crystal; system; method; remark; activation energy offset from copper self-diffusion by vacancy hopping (migration energy difference minus vacancy binding energy) [eV]
K on Cu's site in amorphous Cu50Ta50; mean over sites; DFT (r2SCAN); "this method missed its lab check; a learned potential made the glass; some hops differ from the host atom's; only 1 site gave a value; sites were chosen for an easy hop of the host's atom"; -0.78